Crystal, Space group, Functional, ΔHf [eV atom⁻¹]
CaPr2Te4, I-42d, r2SCAN+rVV10, -1.77